When SmPtSn [Pnma] is calculated with r²SCAN, the number of 5d electrons per samarium atom in filled states is 2.1, the occupied Sm 5d band centre relative to EF is -2.53 eV, the number of 5d electrons per platinum atom in filled states is 9.0, the occupied Pt 5d band centre relative to EF is -3.47 eV, the number of 5s electrons per tin atom in filled states is 1.4 and the occupied Sn 5s band centre relative to EF is -7.90 eV.
We ran r²SCAN+rVV10 on TlPbLaBr₆ [P3̄1c] and found that its number of 5d electrons per lanthanum atom in filled states is 1.6, its number of 4f electrons per lanthanum atom in filled states is 0.2, its lanthanum 4f band centre (filled states only, valence band top at zero) is -1.32 eV, its number of 4p electrons per bromine atom in filled states is 5.4 and its bromine 4p band centre (filled states only, valence band top at zero) is -1.77 eV.
We ran r²SCAN on Zr2FePt9 [P4/mmm] and found that its number of 4d electrons per zirconium atom in filled states is 2.9, its occupied Zr 4d band centre relative to EF is -3.87 eV, its number of 3d electrons per iron atom in filled states is 6.3, its occupied Fe 3d band centre relative to EF is -4.44 eV, its number of 5d electrons per platinum atom in filled states is 9.0 and its occupied Pt 5d band centre relative to EF is -3.66 eV.
We ran r²SCAN+rVV10 on Cs₃RbZn₂Cl₈ [P3̄m1] and found that its number of 5p electrons per cesium atom in filled states is 6.0, its cesium 5p band centre (filled states only, valence band top at zero) is -6.22 eV, its number of 4p electrons per rubidium atom in filled states is 6.0, its rubidium 4p band centre (filled states only, valence band top at zero) is -8.56 eV, its number of 3d electrons per zinc atom in filled states is 10 and its zinc 3d band centre (filled states only, valence band top at zero) is -4.58 eV.
We ran r²SCAN on Sc₃Ir₂PdSn₃ [P6̄2m] and found that its number of 5s electrons per tin atom in filled states is 1.4, its occupied Sn 5s band centre relative to EF is -8.25 eV, its number of 5p electrons per tin atom in filled states is 3.0 and its occupied Sn 5p band centre relative to EF is -3.43 eV.
When C14 Laves phase ErRe₂ is calculated with r²SCAN, the number of 5d electrons per erbium atom in filled states is 2.2, the occupied Er 5d band centre relative to EF is -2.39 eV, the number of 5d electrons per rhenium atom in filled states is 5.9 and the occupied Re 5d band centre relative to EF is -2.82 eV.
When C₆H₁₈B₃Cl₆N₃Si₃ [R3c] is calculated with r²SCAN+rVV10, the number of 2p electrons per nitrogen atom in filled states is 4.2, the nitrogen 2p band centre (filled states only, valence band top at zero) is -3.48 eV, the number of 1s electrons per hydrogen atom in filled states is 0.7, the hydrogen 1s band centre (filled states only, valence band top at zero) is -5.45 eV, the number of 3p electrons per silicon atom in filled states is 1.5 and the silicon 3p band centre (filled states only, valence band top at zero) is -4.37 eV.
We ran r²SCAN+U+rVV10 on AgFeBr₄ [P4̄2c] and found that its number of 4d electrons per silver atom in filled states is 9.9, its silver 4d band centre (filled states only, valence band top at zero) is -1.98 eV, its number of 3d electrons per iron atom in filled states is 5.9, its iron 3d band centre (filled states only, valence band top at zero) is -5.78 eV, its number of 4p electrons per bromine atom in filled states is 5.5 and its bromine 4p band centre (filled states only, valence band top at zero) is -2.01 eV.